Formula & Theory & Remark & Optical constant n at 1550 nm \\
\hline
Se$_{29}$Ge$_{27}$Te$_{26}$In$_{18}$ glass & r²SCAN with HSE06's shift & a learned potential made the glass & 3.694 \\
Sb$_{48}$Te$_{30}$Ge$_{22}$ glass & r²SCAN with HSE06's shift & a learned potential made the glass & 5.526 \\
Se$_{53}$S$_{26}$Ge$_{13}$Te$_{8}$ glass & r²SCAN with HSE06's shift & a learned potential made the glass & 2.527 \\
amorphous Sb35Ge28Te37 & r²SCAN with HSE06's shift & a learned potential made the glass & 5.558 \\
Te$_{66}$Ge$_{19}$Si$_{8}$Se$_{7}$ glass & r²SCAN with HSE06's shift & a learned potential made the glass & 3.956 \\
Te$_{36}$As$_{34}$Ge$_{30}$ glass & r²SCAN with HSE06's shift & a learned potential made the glass & 4.390 \\
Te$_{66}$Ge$_{26}$S$_{8}$ glass & r²SCAN with HSE06's shift & a learned potential made the glass & 4.006 \\
Te$_{31}$Ge$_{29}$Ga$_{26}$Si$_{14}$ glass & r²SCAN with HSE06's shift & a learned potential made the glass & 4.236 \\
Se$_{68}$In$_{19}$Ge$_{13}$ glass & r²SCAN with HSE06's shift & a learned potential made the glass & 2.669 \\
amorphous Sb48In20Se32 & r²SCAN with HSE06's shift & a learned potential made the glass & 4.995 \\
S$_{50}$As$_{32}$Ge$_{18}$ glass & r²SCAN with HSE06's shift & a learned potential made the glass & 2.530 \\
Se$_{31}$Ga$_{25}$As$_{24}$Ge$_{20}$ glass & r²SCAN with HSE06's shift & a learned potential made the glass & 3.660 \\
Te$_{51}$Ge$_{40}$Sb$_{9}$ glass & r²SCAN with HSE06's shift & a learned potential made the glass & 4.912 \\
Se$_{53}$Ge$_{47}$ glass & r²SCAN with HSE06's shift & a learned potential made the glass & 3.315 \\
Ge$_{40}$Te$_{60}$ glass & r²SCAN with HSE06's shift & a learned potential made the glass & 4.795 \\
Se$_{72}$Ge$_{18}$Sn$_{10}$ glass & r²SCAN with HSE06's shift & a learned potential made the glass & 2.597 \\